DFT results

monoclinic Au4Ca3P4Sr (C2/m)
functional: r2SCAN+SOC
formation energy: -1.03 eV/atom

rhombohedral O12Tl6W (R-3)
functional: r2SCAN meta-GGA
remark: without LO-TO splitting
highest zone-center phonon frequency: 797 cm-1

BaEu4Na (P4/mmm)
functional: DFT (PBEsol)
elastic constant C13: 10.70 GPa
elastic constant C33: 16.37 GPa
elastic constant C44: 14.23 GPa
largest spin moment on one atom: 7.395 μB
Poisson's ratio (Hill average): 0.238
longitudinal speed of sound in a polycrystal: 2.147 km/s

tetragonal RhV8 (I4/mmm)
functional: DFT (PBEsol)
bulk modulus: 215 GPa

tetragonal CdK2S4Sn (I-4)
functional: HSE06 hybrid DFT
computed band gap: 2.80 eV
experiment: CdK2S4Sn (monoclinic): band gap 2.2 eV

LiTiPtIn (F-43m)
functional: PBEsol+DMFT
largest lasting moment of a d shell in the paramagnet: 0.030 μB
largest instantaneous moment of a d shell: 1.643 μB

tetragonal CdS2SeZn2 (I-4m2)
functional: DFT (PBEsol)
volume: 22.0 Å³/atom

monoclinic AsBa4Br2Rh (P2/m)
functional: r2SCAN meta-GGA
volume: 37.1 Å³/atom

orthorhombic CdCu2Se4Si (Pmn2_1), applied [100]–[001] shear of +2.25%
functional: HSE06 hybrid DFT
computed smallest direct gap: 1.580 eV
energy relative to the unstrained cell: 0.816 meV/atom
shear stress: 0.506 GPa

trigonal Al2LuSi2 (P-3m1), under biaxial strain of +1.6% in the (0001) plane
functional: DFT (PBEsol)
lowest optical phonon at the zone centre (negative if imaginary): 151.5 cm⁻¹

hexagonal Mo3Ru5 (P-6m2)
functional: rev-vdW-DF2
density of states within about 0.2 eV of the Fermi level: 0.929 states/eV per atom

trigonal Al3Cu2 (P-3m1)
functional: EAM (force field)
volume: 16.0 Å³/atom